Computed values

Calculations on PH3 adsorbed on Al-terminated NiAl(100) with rev-vdW-DF2 yield a nearest surface Al distance from adsorbate P of 2.44 Å and a longest P-H bond length in the adsorbate of 1.43 Å.